First-principles data

Q: What does r2SCAN give for the 119Sn Mössbauer spectrum of BaZnSn [P-6m2]?
A: The isomer shift against CaSnO3 or SnO2 (Sn) is 1.83 mm/s, the quadrupole splitting (Sn) is 0.40 mm/s, the field gradient Vzz (Sn) is -4.83 ×10²¹ V/m² and the field gradient's asymmetry (Sn) is 0.00.

Q: What does r2SCAN give for the 119Sn Mössbauer parameters of CoRuZnSn intermetallic [F-43m]?
A: The isomer shift against CaSnO3 or SnO2 (Sn) is 1.24 mm/s, the quadrupole splitting (Sn) is -0.01 mm/s, the field gradient Vzz (Sn) is 0.069 ×10²¹ V/m² and the field gradient's asymmetry (Sn) is 0.00.

Task: estimate the r2SCAN result for the 119Sn Mössbauer spectrum of Y2Pd2Sn [Cmmm].
Answer: isomer shift against CaSnO3 or SnO2 (Sn) 1.81 mm/s, quadrupole splitting (Sn) -1.42 mm/s, field gradient Vzz (Sn) 16.9 ×10²¹ V/m² and field gradient's asymmetry (Sn) 0.25

Q: What does r2SCAN give for the 119Sn Mössbauer spectrum of Nb3V4Sn2 [P-3m1]?
A: The isomer shift against CaSnO3 or SnO2 (Sn) is 1.34 mm/s, the quadrupole splitting (Sn) is 0.05 mm/s, the field gradient Vzz (Sn) is -0.61 ×10²¹ V/m² and the field gradient's asymmetry (Sn) is 0.00.